Calculated properties

Crystal & Space group & Functional & Calculated electronic band gap [eV] \\
\hline
Mg2BaF6 & Pnma & an optimally tuned hybrid with spin-orbit coupling & 12.48 \\